alpha-germanium, nitrogen-nitrogen pair (N_Ge–N_Ge), q=0, -3m (D3d) site symmetry, expt. lattice / RPBE (remark: the cell may be too small) / ⟨d(N–Ge)⟩ (other N of the defect pair, 3 neighbors, 64-site cell, 1 k-point): 1.944 Å / average distance between one of the two defect N atoms and 3 neighboring Ge atoms (64-site supercell, single k-point): 1.944 Å
tetragonal germanium oxide, nitrogen-nitrogen pair (N_O–N_O), q = -1, point group C1 / RPBE at r2SCAN's lattice / mean N–Ge distance over 3 neighbors of the defect N with the shorter nearest-Ge distance: 1.860 Å / mean N–Ge distance over 3 neighbors of the defect N with the longer nearest-Ge distance: 1.862 Å